formula	symmetry	case	method	remark	result
3-layer stack of H-MoTe2 in AbA BcB CbC stacking	-	sites lettered from the bottom, anions in capitals	LDA	not checked against measurements	electrostatic potential offset of layer 2 relative to layer 1 (averaged over each layer's atoms, layers labelled from the bottom) -51.1 mV; electrostatic potential offset of layer 3 relative to layer 2 (averaged over each layer's atoms, layers labelled from the bottom) -15.9 mV
gas-phase dissociative ionization e⁻ + BeMe2 → BeMe + CH3⁺ + 2 e⁻	-	-	B2GP-PLYP-D3(BJ)//ωB97X-D3(BJ)	not checked against measurements	thermochemical threshold E$_{th}$(0 K) 13.66 eV
the reaction Ta(NH3)Cl2* → TaCl2* + NH3* on N-terminated ε-TaN(10-11)	-	-	r2SCAN+rVV10//rev-vdW-DF2	the same calculation in rev-vdW-DF2 missed its lab check; the barrier may be too low, as DFT didn't follow the whole path	energy barrier for the surface reaction from the adsorbed initial state 0.42 eV
PdAl	P213	interstitial Cl	LAK + defect scattering theory	not checked against measurements; a host atom left its site as it relaxed	Δρ$_0$/c in the dilute limit 56.5 μΩ cm per at.%
gas-phase dissociative ionization e⁻ + IrCp(CNMe) → Ir(CNMe) + Cp⁺ + 2 e⁻	-	CNMe: methyl isocyanide	r2SCAN-D4//ωB97X-D3(BJ)	not checked against measurements; a ground state's spin is unsure	thermochemical threshold E$_{th}$(0 K) 11.36 eV
MoF4 adsorbed on Mo/N-terminated β-Mo2N(001)	-	-	r2SCAN+rVV10//rev-vdW-DF2	the same calculation in rev-vdW-DF2 missed its lab check on binding energies; may include the slab's own magnetism	adsorption Gibbs free energy ΔG$_{ads}$(T, p) at T = 200 °C and p = 10 Pa, harmonic approximation -4.32 eV; adsorption Gibbs free energy ΔG$_{ads}$(T, p) at T = 300 °C and p = 10 Pa, harmonic approximation -3.99 eV; adsorption Gibbs free energy ΔG$_{ads}$(T, p) at T = 400 °C and p = 10 Pa, harmonic approximation -3.67 eV
gas-phase reaction W(OMe)5 → WH(OMe)4 + HCHO	-	-	transition-state theory on ωB97M(2)//PBE0-D3(BJ)	not checked against measurements; the saddle lies below the separated products; the functionals disagree widely	log10 of the HPL rate constant k∞ in s⁻¹ at 200 °C -9.3; log10 of the HPL rate constant k∞ in s⁻¹ at 300 °C -5.5; log10 of the HPL rate constant k∞ in s⁻¹ at 400 °C -2.7
gaseous Ga(O2CH)	-	name: (formato)gallium	ωB97X-D3(BJ)	-	Hirshfeld charge q(Ga) 0.35 e; Hirshfeld charge on the formato ligand -0.35 e
amorphous SiC:H with a hydrogen content of 42 at.% (simulation cell Si$_{40}$C$_{44}$H$_{60}$)	-	reaction Si-Si + H2O → Si-OH + H-Si of one molecule with one Si-Si bond, at one 2.31 Å bond picked as typical, with the attacked Si bonded to 1 H, 2 C and 1 Si, and the leaving Si to 2 C and 2 Si at angles of 103°, 113° and 114° to the bond	r2SCAN+rVV10	this method missed its lab check on reaction energies; the glass is a bond-switching model	ΔE$_{rxn}$ (vs. free molecule + empty glass, negative = favourable) 0.30 eV
MoI$_2$ on Si-terminated Mo$_5$Si$_3$(110)	-	-	optB88-vdW//rev-vdW-DF2	the same calculation in rev-vdW-DF2 missed its lab check	formation energy E$_f$ with respect to solid molybdenum and gaseous HI and H$_2$ -3.55 eV
Si adatom on Ru(0001)	-	-	transition-state theory on PBEsol with r2SCAN+rVV10's prefactor	the same calculation in r2SCAN+rVV10 missed its lab check on barriers	rate constant k$_{hop}$(25 °C) per path, easiest direction 9.3e+06 s⁻¹; rate constant k$_{hop}$(100 °C) per path, easiest direction 1.4e+08 s⁻¹; rate constant k$_{hop}$(250 °C) per path, easiest direction 2.8e+09 s⁻¹; rate constant k$_{hop}$(400 °C) per path, easiest direction 1.5e+10 s⁻¹
InGaZnO$_4$ in the amorphous state	-	O atom (bonded to 2 In and 1 Ga; to 2 In and 2 Ga without the defect; 2.08 Å from the defect) at an O vacancy (charge +2; the missing O was bonded to 2 In and 1 Ga; nearest metals Ga at 2.1 Å, In at 2.5 Å, In at 2.5 Å, Ga at 2.6 Å and Ga at 3.3 Å)	r2SCAN	such values missed their lab check; a learned potential made the glass	nuclear quadrupole coupling constant C_Q of ¹⁷O 5.71 MHz; η (EFG) 0.05
S substituting for Al at the Σ7 (321)[-111] symmetric tilt grain boundary in CsCl-type NiAl	-	1.09 solute atoms per nm²	LAK + Landauer transport	the same calculation in r2SCAN missed its lab check on pure metals' clean boundaries; may not be converged	increase in resistance-area product over the clean boundary -0.037 fΩ m²; RA product 0.753 fΩ m²; mean reflection coefficient for electrons 44.0 %; Landauer–Büttiker conductance per unit area 0.5838 ×10¹⁵ S/m²
β-Si3N4(0001) with 6.0 OH and 6.0 NH per nm²	-	etch step (*N)2(*NH)Si(OH) + HCl(g) → (*N)2SiCl(OH)···*NH2 (HCl adding across the Si-N back bond (to *NH)), 1.50 nm² cell	r2SCAN+rVV10	one edge is a state of the slab's back; the surface is metastable, as it has a lower form	calculated band gap of the thin slab before the reaction step, including surface states 4.63 eV
4H-silicon carbide	P6$_3$mc	pair made of a vacancy on the C sublattice and a P atom occupying a Si lattice site, 4H polytype, charge +1, on the C site with 4 Si at 1.88 to 1.90 Å and the Si site with 4 C at 1.89 to 1.90 Å, atom: C with 1 P at 1.86 Å and 3 Si at 1.88 to 1.90 Å, 1.9 Å from the defect	r2SCAN ΔSCF	such values missed their lab check	C 1s BE shift referenced to the same crystallographic site in the pristine host 0.72 eV; C 1s core-level shift with respect to the site-averaged pristine bulk value 0.75 eV; C 1s initial-state CLS vs. the equivalent site in defect-free bulk 0.83 eV; final-state contribution to the C 1s core-level shift relative to the same site in the perfect crystal -0.11 eV
monoclinic ordered Hf$_{0.5}$Zr$_{0.5}$O$_2$	Pc	pair made of a vacancy on the O sublattice and a C atom occupying an O lattice site, polar orthorhombic phase, Hf and Zr in alternate (001) planes, charge +3, spin 1/2, on the O site with 1 Hf and 2 Zr at a mean 2.11 Å and the O site with 2 Hf and 1 Zr at a mean 2.11 Å, about C1 symmetry	HSE06	-	integrated spin density summed over all C sites 0.66 electrons; integrated spin density summed over all Hf sites 0.07 electrons; integrated spin density summed over all O sites 0.21 electrons; integrated spin density summed over all Zr sites 0.06 electrons
wurtzite Al0.67Sc0.33N with Be on 4.17% of the cation sites and O on 4.17% of the anion sites	-	stress-free, one quasi-random Al30Sc16Be2N46O2 cell	PBEsol	the same calculation in r2SCAN+rVV10 missed its lab check	thickness-extensional coupling factor squared, k_t² 26.0 %
SiF$_3$–OSi(OH)$_3$ + H2O (aqueous Si–O cleavage assisted by NH$_3$, SiO$_2$ cluster model)	-	3 further explicit waters, etchant at 1 mol/L, associative path	r2SCAN-D4/SMD//B3LYP-D4	this method missed its lab check	ΔG‡ at 25 °C (maximum rise in G from the reactants or any prior minimum) 58.2 kJ/mol; base-10 logarithm of the per-bond Eyring rate in s⁻¹ at 25 °C and an etchant concentration of 1 mol L⁻¹ 2.6
gas-phase formation of Sc(HCOO)Br$_2$ and HBr from ScBr$_3$ and HCOOH by protonolysis	-	-	ωB97X-D3(BJ)	-	internuclear separation of the reacting Sc–Br bond in the first reactant 2.41 angstrom; Mayer bond order of the reacting Sc-Br bond in the first reactant 1.12; Hirshfeld partial charge on the Sc atom of the first reactant 0.59 e; length of the reacting H–O bond in the second reactant 0.97 angstrom; MBO of the reacting H–O bond in reactant 2 0.95
Si(100)-(2×1):H with one H per dimer atom	-	reaction Si-H* + PH3 → Si-PH2* + H2, 1.18 nm² cell	r2SCAN+rVV10	not checked against measurements	E(adsorbed products) − E(separated reactants) -0.30 eV; reaction energy between isolated reactants and isolated products -0.27 eV; desorption energy of the gaseous by-product 0.03 eV
anatase (titanium dioxide)	-	Ba atom occupying a Ti lattice site	r2SCAN with HSE06 band edges	the host's gap is unsure; the carriers probably lie mostly on the host's atoms	ε(0/-2) − E$_v$ 1.93 eV; E$_c$ − ε(0/-2) 1.71 eV
adsorbed SiH$_3$(NiPr$_2$) on a hydroxylated wurtzite ZnO(10$\bar{1}$0) slab with 3.0 terminal OH, 3.0 bridging OH and 3.0 H$_2$O per square nanometre	-	coverage 0.75 per nm², intact	ωB97M-V//r2SCAN+rVV10	not checked against measurements; at best metastable, as a reacted form is lower in r2SCAN+rVV10	adsorption energy E$_{ads}$ (negative = exothermic) -0.69 eV
aniline adsorbed on bare monoclinic HfO2(-111)	-	coverage 0.76 per nm², intact	RPBE-D3//r2SCAN+rVV10	-	adsorption energy E$_{ads}$ (negative = exothermic) -1.53 eV
unsupported (001) nanosheet comprising 4 cationic layers of t-ZrO$_2$ (P42/nmc)	-	indexed on a 3.6 × 3.6 × 5.2 Å cell, bare	r2SCAN+rVV10	not checked against measurements; the k-mesh can miss a band edge	electron affinity E$_{vac}$ − E$_C$ (bulk E$_C$, avg. of both faces) 3.41 eV